Calculations on an intermediate of the gas-phase silylation Ir(EtCp)(CO)2 + SiH4 → Ir(SiH3)(CO)2 + EtCpH (singlet, whose only reacting bonds are the old Ir-C and the new Ir-Si; EtCpH: 1-ethylcyclopentadiene) with r2SCAN-D4//ωB97X-D3(BJ) (remark: not checked against measurements) yield an enthalpy change from the free reactants at 298 K of -2.0 kJ/mol.
Calculations on the encounter complex of RhCl3 and CH3CH(CH3)OH in the gas-phase protolysis yielding Rh(CH3CH(CH3)O)Cl2 and HCl (singlet state) with PW6B95-D3(BJ)//ωB97X-D3(BJ) (remark: not checked against measurements; a ground state's spin is unsure) yield an enthalpy change from the free reactants at 298 K of -108.2 kJ/mol.
Calculations on the encounter complex for gas-phase conversion of Ti(CH3)Cl3 and Al(C2H5)3 into Ti(C2H5)Cl3 and Al(C2H5)2(CH3) by ligand exchange (singlet state) with PBE0-D3(BJ)//ωB97X-D3(BJ) (remark: not checked against measurements) yield an enthalpy change from the free reactants at 298 K of -31.4 kJ/mol.
With r2SCAN-D4//ωB97X-D3(BJ), we obtain for the IrClF5···HCl precursor complex on the gas-phase protolysis pathway to IrCl2F4 + HF (spin quartet) (remark: not checked against measurements; strong spin-orbit coupling is left out) an enthalpy change from the free reactants at 298 K of 32.5 kJ/mol.